Simulation summary

We ran DFT-r2SCAN on cubic BaRhO$_{3}$ (Pm$\bar{3}$m, no. 221) and found that its heat of formation is -1.8 eV per atom.
When tetragonal BaYMn$_{2}$O$_{5}$ (P4/nmm, no. 129) is calculated with r2SCAN+U, the heat of formation is -2.8 eV per atom.
When orthorhombic Hf$_{4}$Mn$_{5}$Fe$_{3}$ (Amm2, no. 38) is calculated with DFT-r2SCAN, the heat of formation is -0.2 eV per atom.
When tetragonal CaMn$_{2}$Ge$_{2}$ (I4/mmm, no. 139) is calculated with DFT-PBE, the heat of formation is -0.3 eV per atom.
We ran r2SCAN+rVV10 on ThGe (Fm-3m) and found that its heat of formation is -0.9 eV per atom.
When high-temperature clinopyroxene LiCrSi$_{2}$O$_{6}$ is calculated with DFT-PBE, the heat of formation is -2.5 eV per atom.
When orthorhombic Y$_{3}$Os$_{2}$Si$_{3}$ (Cmcm, no. 63) is calculated with DFT-r2SCAN, the heat of formation is -0.8 eV per atom.
When tetragonal Er$_{2}$NiSb$_{2}$ (P4/nmm, no. 129) is calculated with DFT-r2SCAN, the heat of formation is -1.1 eV per atom.
We ran DFT-PBE on SmFe₂SiC (Cmcm) and found that its heat of formation is -0.5 eV per atom.
We ran DFT-r2SCAN on tetragonal Zr$_{2}$Ir (I4/mcm, no. 140) and found that its heat of formation is -0.7 eV per atom.
When NaMnVO4 (Cmcm) is calculated with r2SCAN+U, the heat of formation is -2.3 eV per atom.
When CuF3 (R-3c) is calculated with DFT-r2SCAN, the heat of formation is -1.7 eV per atom.
We ran DFT-r2SCAN on monoclinic Mg$_{4}$ZnO$_{5}$ (C2/m, no. 12) and found that its heat of formation is -2.7 eV per atom.
We ran DFT-r2SCAN on trigonal HfTeSe (P3m1, no. 156) and found that its heat of formation is -1.3 eV per atom.
We ran DFT-PBEsol on tetragonal Li$_{2}$CrO$_{4}$ (I$\bar{4}$2d, no. 122) and found that its heat of formation is -2.1 eV per atom. In experiments on Li2CrO4 (R-3), the formation enthalpy is -331.9 kcal/mol (298 K).
We ran DFT-r2SCAN on rhombohedral YTiO$_{3}$ (R3c, no. 161) and found that its heat of formation is -3.5 eV per atom.
When tetragonal Mn$_{2}$RhP$_{2}$ (P$\bar{4}$m2, no. 115) is calculated with DFT-r2SCAN, the heat of formation is -0.6 eV per atom.
When tetragonal Ni$_{3}$PdS$_{4}$ (P4$_{2}$/m, no. 84) is calculated with DFT-PBE, the heat of formation is -0.3 eV per atom.
When orthorhombic Ag$_{2}$BiSbSe$_{4}$ (Imma, no. 74) is calculated with r2SCAN+rVV10, the heat of formation is -0.3 eV per atom.
When Ca2CoRuO5 (Cc) is calculated with r2SCAN+U, the heat of formation is -2.2 eV per atom.
When BaCo4GeO7 (F-43m) is calculated with r2SCAN+U, the heat of formation is -1.7 eV per atom.
We ran HSEsol on tetragonal HgGa$_{2}$S$_{4}$ (I$\bar{4}$, no. 82) and found that its heat of formation is -0.7 eV per atom.
When monoclinic (H$_{3}$O)Na$_{2}$(HF)$_{2}$(HF$_{2}$)F$_{2}$ (C2/m, no. 12) is calculated with r2SCAN+rVV10, the heat of formation is -1.9 eV per atom.
We ran DFT-r2SCAN on cubic CeScNi$_{4}$ (F$\bar{4}$3m, no. 216) and found that its heat of formation is -0.4 eV per atom.
We ran DFT-r2SCAN on monoclinic KInZrS$_{4}$ (P2$_{1}$/m, no. 11) and found that its heat of formation is -1.4 eV per atom.
When Be3P2 (P42/nmc) is calculated with r2SCAN+rVV10, the heat of formation is -0.3 eV per atom.
We ran DFT-r2SCAN on rhombohedral Ba$_{4}$PbBi$_{3}$O$_{12}$ (R$\bar{3}$, no. 148) and found that its heat of formation is -2.0 eV per atom.
We ran r2SCAN+U+rVV10 on tetragonal Rb$_{2}$CrSnCl$_{6}$ (I4/m, no. 87) and found that its heat of formation is -1.7 eV per atom.
When CsZn₄As₃ (P4/mmm) is calculated with DFT-PBE, the heat of formation is -0.3 eV per atom.
When rhombohedral Ca$_{2}$LuNi$_{9}$ (R$\bar{3}$m, no. 166) is calculated with DFT-r2SCAN, the heat of formation is -0.2 eV per atom.
When trigonal LaAl$_{2}$Ge$_{2}$ (P$\bar{3}$m1, no. 164) is calculated with r2SCAN+rVV10, the heat of formation is -0.6 eV per atom.
We ran DFT-PBE on rhombohedral Li$_{5}$Si$_{2}$ (R$\bar{3}$m, no. 166) and found that its heat of formation is -0.3 eV per atom.